r2SCAN+rVV10 predicts that lithium replacing molybdenum in rhombohedral molybdenum disulfide has a Bader charge of the Li atom (defect charge 0) of 0.88 e and a Bader charge of the Li atom (defect charge -3) of 0.88 e. DFT (r2SCAN) predicts that lithium replacing cerium in ceria (CeO2) (space group No. 225) has a Bader charge of the Li atom (defect charge +1) of 0.92 e, a Bader charge of the Li atom (defect charge 0) of 0.92 e and a Bader charge of the Li atom (defect charge -3) of 0.93 e.